{"formula": "C13H13NOSe", "sg": "P-1", "xc": "r2SCAN+rVV10", "N quadrupolar coupling magnitude [MHz]": 1.90, "max. NQR freq. (N) [MHz]": 1.50, "Vzz at the Se nucleus [×10²¹ V/m²]": 46.1, "Se quadrupolar asymmetry parameter ηQ": 0.36}
{"formula": "CsNaNbF6", "sg": "P-31c", "xc": "r²SCAN", "Na quadrupolar coupling magnitude [MHz]": 1.93, "max. NQR freq. (Na) [MHz]": 0.963, "Vzz at the Nb nucleus [×10²¹ V/m²]": -13.9, "Nb quadrupolar asymmetry parameter ηQ": 0.00, "Nb quadrupolar coupling magnitude [MHz]": 108, "max. NQR freq. (Nb) [MHz]": 18.0}
{"formula": "La2Mg2Al15", "sg": "R-3m", "xc": "r²SCAN", "Mg quadrupolar coupling magnitude [MHz]": 0.296, "max. NQR freq. (Mg) [MHz]": 0.089}
{"formula": "BaCu4As2 (barium copper arsenide)", "sg": "Cmmm", "xc": "r²SCAN", "As quadrupolar coupling magnitude [MHz]": 39.6, "max. NQR freq. (As) [MHz]": 21.5}
{"formula": "Ba2MgGa4Sn3 intermetallic", "sg": "P-4m2", "xc": "r²SCAN", "Mg quadrupolar coupling magnitude [MHz]": 3.67, "max. NQR freq. (Mg) [MHz]": 1.10}
{"formula": "Sr2NiNbO6 (strontium nickel niobium oxide)", "sg": "C2/m", "xc": "r2SCAN+U", "Ni quadrupolar coupling magnitude [MHz]": 1.36, "max. NQR freq. (Ni) [MHz]": 0.686, "Vzz at the Nb nucleus [×10²¹ V/m²]": -0.33, "Nb quadrupolar asymmetry parameter ηQ": 0.16, "Nb quadrupolar coupling magnitude [MHz]": 2.52, "max. NQR freq. (Nb) [MHz]": 0.419}
{"formula": "Y8CoIn3 intermetallic", "sg": "P63mc", "xc": "r²SCAN", "In quadrupolar coupling magnitude [MHz]": 98.7, "max. NQR freq. (In) [MHz]": 15.6}
{"formula": "HfZr5Al2", "sg": "Pbam", "xc": "r²SCAN", "Al quadrupolar coupling magnitude [MHz]": 0.382, "max. NQR freq. (Al) [MHz]": 0.114}
{"formula": "Y3GeS2", "sg": "Immm", "xc": "r²SCAN", "S quadrupolar coupling magnitude [MHz]": 1.13, "max. NQR freq. (S) [MHz]": 0.566}
{"formula": "LuOsB2", "sg": "Pnma", "xc": "r²SCAN", "B quadrupolar coupling magnitude [MHz]": 0.434, "max. NQR freq. (B) [MHz]": 0.244}
{"formula": "BaAlSn3", "sg": "Cmcm", "xc": "r²SCAN", "Al quadrupolar coupling magnitude [MHz]": 2.16, "max. NQR freq. (Al) [MHz]": 0.630}
{"formula": "KRbH2Cl4", "sg": "I422", "xc": "r²SCAN", "K quadrupolar coupling magnitude [MHz]": 0.388, "max. NQR freq. (K) [MHz]": 0.194, "Vzz at the H nucleus [×10²¹ V/m²]": 0.53, "H quadrupolar asymmetry parameter ηQ": 0.01, "H quadrupolar coupling magnitude [MHz]": 0.037, "max. NQR freq. (H) [MHz]": 0.028}
{"formula": "GaSrSbO5", "sg": "C2/c", "xc": "r²SCAN", "Ga quadrupolar coupling magnitude [MHz]": 9.83, "max. NQR freq. (Ga) [MHz]": 5.37, "Vzz at the Sb nucleus [×10²¹ V/m²]": 2.29, "Sb quadrupolar asymmetry parameter ηQ": 0.26, "Sb quadrupolar coupling magnitude [MHz]": 30.0, "max. NQR freq. (Sb) [MHz]": 8.89}
{"formula": "TaNi6Zn intermetallic", "sg": "P4/mmm", "xc": "r²SCAN", "Zn quadrupolar coupling magnitude [MHz]": 1.73, "max. NQR freq. (Zn) [MHz]": 0.518}
{"formula": "C6H6BNO4", "sg": "P21/c", "xc": "r2SCAN+rVV10", "N quadrupolar coupling magnitude [MHz]": 1.39, "max. NQR freq. (N) [MHz]": 1.09}
{"formula": "SrPd3Sn2 intermetallic", "sg": "P6/mmm", "xc": "r²SCAN", "Pd quadrupolar coupling magnitude [MHz]": 37.8, "max. NQR freq. (Pd) [MHz]": 11.1, "Vzz at the Sn nucleus [×10²¹ V/m²]": -15.3, "Sn quadrupolar asymmetry parameter ηQ": 0.00}